Calculated properties

ordered Mg0.625Zn0.375 in C2/m, no. 12 / PBEsol / a-axis lattice constant 6.183 angstrom / lattice parameter b 6.162 angstrom / lattice constant c 8.372 angstrom
sodium tetrafluoroaluminate (110) surface in Cmcm, no. 63, t_film = 10.6 Å / r²SCAN / conduction band minimum below the vacuum level 1.4 eV
SnGeSi10 in P3m1, no. 156, Ge_Si (q = 0) (site 5 of 10), 48 atoms per supercell, pure elements as reference / r2SCAN+rVV10 / ΔE_f 0.0 eV
Ni3Cu5 in Cmmm, no. 65 / PBEsol / Hill shear modulus 68.46 GPa / Young's modulus E in the Hill approximation 183.6 GPa / Poisson's ratio from the Hill-averaged bulk and shear moduli 0.341 / longitudinal wave velocity of the polycrystalline aggregate 5.489 km/s / S-wave velocity of the polycrystalline material 2.698 km/s / θ_D from elastic constants 406.8 K
KTlCl2 (11-20) surface in R3m, no. 160, t_film = 6.5 Å / PBEsol / conduction band minimum below the vacuum level 1.9 eV
MgMnVP2O8F2 in P-1, no. 2, Va_P (q = 0), 30-atom host supercell / HSE06 (remark: doubtful) / computed widest DOS gap near the Fermi level E_F 1.151 eV
MgSnFeF6 in C2, neutral F vacancy (site 1 of 3), 27-atom cell / r²SCAN / total spin moment m_s of the cell 11 μ_B / largest local spin magnetic moment μ_spin 3.522 μ_B
LiMn3Pt4Sn4 in P-43m, no. 215 / r²SCAN / cell volume per atom 20 Å³ per atom
RhPd, (11-20) film, around 10 angstroms thick, outermost palladium swapped out for gold / HSE06 / mean density of states in a window of roughly ±0.2 eV centred on E_F 0.913 states/eV per atom
Mg2MnO3 in C2/m, Li substituting for Mg, 1 in 8 / r²SCAN / a-axis lattice constant 5.192 angstrom / lattice parameter b 3.027 angstrom / lattice constant c 7.397 angstrom / mean dopant–neighbour distance over the 6 closest atoms 2.205 angstrom / relative change in volume per atom -1.223 %
In2AlAs3 in Pm, Fe substituting for Al (site 1 of 2), 1 in 4 / LAK (remark: doubtful: it includes the strain energy of another functional's geometry) / substitutional energy 1.8 eV
TaRu3B in Pm-3m, no. 221, Ru_B (q = 0), 40 atoms per supercell, pure elements as reference / PBEsol / ΔE_f 7.2 eV
Ti4Rh5Al (110) surface in P4/mmm, no. 123, t_film = 8.2 Å / BEEF-vdW / electron work function 4.4 eV
CoAl4 in I4/mmm, no. 139, Ga_Al (12-fold site), 1 of 36 replaced / optB86b-vdW (remark: doubtful: it includes the strain energy of another functional's geometry) / substitutional energy 0.1 eV
SnSi2Ge3 in Cc, no. 9, Va_Sn (q = 0), 36 atoms per supercell, pure elements as reference / HSE06 (remark: doubtful: it includes the strain energy of another functional's geometry) / ΔE_f 3.3 eV
PbGe2Br6 in R-3m, no. 166, Ge_i (q = 0), 36 atoms per supercell, pure elements as reference / HSE06 (remark: doubtful: it includes the strain energy of another functional's geometry) / ΔE_f 2.6 eV